Calculated properties

crystal  case  method  remark  result
amorphous SiO2 surface with a coverage of 4.1 OH/nm²  etch step (*O)3SiF + HCOOH(g) → (*O)2SiF(OCHO) + *OH (HCOOH breaking the Si-O back bond), site: Si, initial bonds: F 1.59 Å, O 1.60 Å, O 1.61 Å, O 1.63 Å, bond broken: 1.63 Å, cell area: 1.45 nm²  r²SCAN+rVV10  one patch of a glass that a learned potential made; one site of one small amorphous model; the reference surface relaxed to a lower form; the surface is metastable, as it has a lower form; charges from the smooth valence density  Bader charge QB (reacting Si, TS) 3.25 e; Bader charge QB (reacting H, TS) 0.68 e
amorphous Si3N4 with 4.3 NH2 and 4.3 NH per nm²  reaction Hf(NEtMe)4 → HfC12H32N4* (in which the surface's N-Si bond parts; Hf(NEtMe)4 = tetrakis(ethylmethylamido)hafnium), 2.33 nm² cell  r²SCAN+rVV10  one patch of a glass that a learned potential made; other bonds change too; the slab has a lower form  qB(reacting Si, TS) from Bader charge analysis 3.07 e